## OH-covered m-HfO2(-111) (terminal hydroxyls: 2.3 nm⁻², bridging hydroxyls: 2.3 nm⁻²), reaction O-H* + Ru(EtCp)2 → O-Ru(EtCp)* + EtCpH (Ru(EtCp)2 = bis(ethylcyclopentadienyl)ruthenium), cell footprint 1.31 nm², gas pressure set to 10 Pa
transition-state theory on ωB97M-V//r2SCAN+rVV10 results
remark: r2SCAN+rVV10 missed its lab check on sticking probabilities; an upper limit
log₁₀ of the net reaction rate per surface site (s⁻¹) at 150 °C, side reactions ignored: -16.4
log₁₀ of the net reaction rate per surface site (s⁻¹) at 250 °C, side reactions ignored: -13.1
log₁₀ of the net reaction rate per surface site (s⁻¹) at 350 °C, side reactions ignored: -11.1
log₁₀ of the net reaction rate per surface site (s⁻¹) at 450 °C, side reactions ignored: -9.7

## clean (100) surface of TiN, reaction InMe3 → InMe2* + Me* (InMe3 = trimethylindium) at a full inhibitor layer of aniline (bound by aniline → C6H6N* + ½ H2; 4.5 per nm²), less one molecule per cell,, cell footprint 1.78 nm², gas pressure set to 10 Pa
transition-state theory on optB88-vdW//r2SCAN+rVV10 results
remark: not checked against measurements; its electronic state is in doubt; the product can fall back, so it assumes a further step that takes 1 s; with estimated vibrations
log₁₀ of the net reaction rate per surface site (s⁻¹) at 150 °C, side reactions ignored: -11.8
log₁₀ of the net reaction rate per surface site (s⁻¹) at 250 °C, side reactions ignored: -12.3
log₁₀ of the net reaction rate per surface site (s⁻¹) at 350 °C, side reactions ignored: -12.6

## Ru(0001) with a (2×2) overlayer of 0.25 ML O in hcp hollow sites, reaction [C6H6N]* + MoCl5 → Cl* + [C6H6N]MoCl4* at a full inhibitor layer of aniline (bound by aniline → C6H6N* + ½ H2; 4.0 per nm²), cell footprint 1.76 nm², gas pressure set to 10 Pa
transition-state theory on optB88-vdW//r2SCAN+rVV10 results
remark: not checked against measurements; an unconfirmed saddle; each molecule is taken to wait as the bound ion; the adsorbed precursor is ionized, so this holds only at about one per cell; the product can fall back, so it assumes a further step that takes 1 s; with estimated vibrations
log₁₀ of the net reaction rate per surface site (s⁻¹) at 250 °C, side reactions ignored: -10.2
log₁₀ of the net reaction rate per surface site (s⁻¹) at 400 °C, side reactions ignored: -7.3
log₁₀ of the net reaction rate per surface site (s⁻¹) at 550 °C, side reactions ignored: -7.0

## clean Cu(111) surface, reaction HfCp(NMe2)3 → Hf(C5H5)(NMe2)2* + NMe2* (HfCp(NMe2)3 = (cyclopentadienyl)tris(dimethylamido)hafnium) at a full inhibitor layer of octylphosphonic acid (bound by OctPO3H2 → PC8H18O3* + ½ H2; 5.4 per nm²), less one molecule per cell,, cell footprint 1.48 nm², gas pressure set to 10 Pa
transition-state theory on r2SCAN+rVV10 results
remark: not checked against measurements; a surface atom is drawn up, over an unknown barrier; from a constrained structure, not a true saddle; the final products' energy is unknown; the inhibitors move aside, over an unknown barrier; the reference layer relaxed to a lower form; with estimated vibrations
log₁₀ of the net reaction rate per surface site (s⁻¹) at 150 °C, side reactions ignored: -58.7
log₁₀ of the net reaction rate per surface site (s⁻¹) at 250 °C, side reactions ignored: -48.6
log₁₀ of the net reaction rate per surface site (s⁻¹) at 350 °C, side reactions ignored: -41.6